Computed values

Crystal  Symmetry  Case  Theory  Remark  Result  experiment
Ti₂Rh  I4/mmm, tetragonal  Ta on the Ti site, 1/18 substitution  MS-PBEl  -  density of states N(E) averaged over approximately EF ± 0.4 eV 0.556 states/eV per atom  -
Nb₂RhAl₃  P6₃/mmc, hexagonal  neutral Nb vacancy defect, periodic cell with 36 atoms  GGA-PBEsol  -  density of states N(E) averaged over approximately EF ± 0.4 eV 0.601 states/eV per atom  -
Ti3Ta2NbRu6  P-3m1  neutral Ta-on-Ru antisite (next to 4 Ta and 4 Ti), 36-atom cell  rev-vdW-DF2  -  density of states N(E) averaged over approximately EF ± 0.4 eV 0.875 states/eV per atom  -
L12 FePd₃  -  -  HSE  -  density of states N(E) averaged over approximately EF ± 0.4 eV 0.359 states/eV per atom; degree of spin polarisation around EF -36.08 %; largest local spin magnetic moment μ_spin 3.819 μ_B  ordered moment = 2.73 μB (AuCu3 type, for Fe, literature value, atomic order possibly incomplete)
Sc₄RuCo  I422, tetragonal  neutral Co vacancy defect, periodic cell with 24 atoms  r²SCAN  -  density of states N(E) averaged over approximately EF ± 0.4 eV 1.010 states/eV per atom  -
Pt₂Au₁₃  P1̄, triclinic  neutral Pt interstitial, periodic cell with 30 atoms  HSE  -  density of states N(E) averaged over approximately EF ± 0.4 eV 0.262 states/eV per atom  -
V6Pd3NiAg2  C2/m  -  HSE  -  density of states N(E) averaged over approximately EF ± 0.4 eV 0.527 states/eV per atom; E_mix (ref. V₂PdAg and V₂PdNi, both P4/mmm) -13.97 meV per atom  -
Hf₄MoPd  P4/mmm, tetragonal  Ta on the Hf site (next to 9 Hf, 1 Mo and 4 Pd), 1/16 substitution  HISS  -  density of states N(E) averaged over approximately EF ± 0.4 eV 0.914 states/eV per atom  -
Ba3MgAg2  P4/mmm  Pt substituting for Ag, 1 in 8  r²SCAN  -  density of states N(E) averaged over approximately EF ± 0.4 eV 0.842 states/eV per atom  -
V₃Mo₃Al  P1̄, triclinic  -  r²SCAN  -  density of states N(E) averaged over approximately EF ± 0.4 eV 0.778 states/eV per atom  -
Ca3Pd4Bi2  C2/m  neutral Pd vacancy (10-fold site), 36-atom cell  HSE  -  density of states N(E) averaged over approximately EF ± 0.4 eV 0.248 states/eV per atom  -
ordered Si₂.₅Sn₁.₅C  Cm, monoclinic  -  rev-vdW-DF2  -  density of states N(E) averaged over approximately EF ± 0.4 eV 0.236 states/eV per atom  -
cubic antiperovskite Fe₃ZnC  -  Au on the Zn site, 1/8 substitution  MS1  -  density of states N(E) averaged over approximately EF ± 0.4 eV 0.789 states/eV per atom; degree of spin polarisation around EF -33.22 %; largest local spin magnetic moment μ_spin 2.355 μ_B  -
Zr₆NbMoC₈  C2/m, monoclinic  neutral Zr vacancy defect (site 2 of 3), periodic cell with 48 atoms  r2SCAN+SOC  -  density of states N(E) averaged over approximately EF ± 0.4 eV 0.289 states/eV per atom  -
Mg₂PdAu₆  C2/m, monoclinic  Sn on the Mg site, 1/8 substitution  optPBE-vdW  -  density of states N(E) averaged over approximately EF ± 0.4 eV 0.293 states/eV per atom  -
YSi₃  I4/mmm, tetragonal  -  GGA-PBEsol  -  density of states N(E) averaged over approximately EF ± 0.4 eV 0.371 states/eV per atom  -
CaAu₆Ge₂  P4/mmm, tetragonal  neutral Ca interstitial, periodic cell with 36 atoms  r²SCAN  -  density of states N(E) averaged over approximately EF ± 0.4 eV 0.293 states/eV per atom  -
Y₃AlO  R3̄m, rhombohedral  Sn on the Al site, 1/7 substitution  HSE  -  density of states N(E) averaged over approximately EF ± 0.4 eV 0.563 states/eV per atom  -
Ta3WO6  R3  Zr substituting for Ta (site 3 of 3), 1 in 12  r2SCAN+rVV10+SOC  doubtful: the cells may differ in a second way, such as a distortion that only some of them made, so their differences needn't come from the stated change  density of states N(E) averaged over approximately EF ± 0.4 eV 0.318 states/eV per atom  -
V₆RhCo  Pm3̄, cubic  Ni on the Co site, 1/4 substitution  GGA-PBEsol  -  density of states N(E) averaged over approximately EF ± 0.4 eV 1.020 states/eV per atom  -
Yb₃InC  Pm3̄m, cubic  Ge on the C site, 1/7 substitution  r2SCAN+rVV10  -  density of states N(E) averaged over approximately EF ± 0.4 eV 5.657 states/eV per atom  -
Sr₃In₇Ga₄  P1̄, triclinic  -  MS1  -  density of states N(E) averaged over approximately EF ± 0.4 eV 0.349 states/eV per atom  -
Ca₅PdGa₂  Fmmm, orthorhombic  In on the Ga site, 1/8 substitution  HSE  doubtful: it relaxed to a cell whose proportions differ from the given one's by over 8%  density of states N(E) averaged over approximately EF ± 0.4 eV 0.583 states/eV per atom  -
Cr₂Pt₉Cu  P4/mmm, tetragonal  Ti on the Cr site, 1/8 substitution  GGA-PBEsol  -  density of states N(E) averaged over approximately EF ± 0.4 eV 1.063 states/eV per atom; degree of spin polarisation around EF 35.35 %; M_tot per cell 16.99 μ_B; largest local spin magnetic moment μ_spin 2.633 μ_B  -
Fe2CoNi4  I4/mmm  Ru substituting for Fe, 25% Ru  AM05  -  density of states N(E) averaged over approximately EF ± 0.4 eV 1.412 states/eV per atom; degree of spin polarisation around EF -22.71 %; M_tot per cell 12.99 μ_B; largest local spin magnetic moment μ_spin 2.397 μ_B  -
Ti₅TaSb₂  P4̄m2, tetragonal  -  GGA-PBEsol  -  density of states N(E) averaged over approximately EF ± 0.4 eV 1.358 states/eV per atom  -
Ba₃Ag₂  R3̄, rhombohedral  Li on the Ag site, 1/12 substitution  optB88-vdW  -  density of states N(E) averaged over approximately EF ± 0.4 eV 0.894 states/eV per atom  -
Co₃In₇  Im3̄m, cubic  -  AM05  -  density of states N(E) averaged over approximately EF ± 0.4 eV 0.859 states/eV per atom; degree of spin polarisation around EF -44.02 %; largest local spin magnetic moment μ_spin 0.697 μ_B  -
Ag3Cu4  R3  Au substituting for Cu (site 1 of 2), 1 in 16  r²SCAN  -  density of states N(E) averaged over approximately EF ± 0.4 eV 0.275 states/eV per atom  -
Pt₂In₃  P3̄m1, trigonal  Hf on the In site (6-fold site), 1/18 substitution  GGA-PBEsol  -  density of states N(E) averaged over approximately EF ± 0.4 eV 0.276 states/eV per atom  -
Ag₃In  C2/m, monoclinic  Cd on the In site, 1/8 substitution  DFT-LDA  -  density of states N(E) averaged over approximately EF ± 0.4 eV 0.306 states/eV per atom  -
FeCoAs₄  P2/m, monoclinic  neutral As vacancy defect (next to 1 As, 2 Co and 1 Fe), periodic cell with 24 atoms  TM  doubtful: the average over energy may be far from the value at the Fermi level itself, and can even change the other way  density of states N(E) averaged over approximately EF ± 0.4 eV 0.370 states/eV per atom  -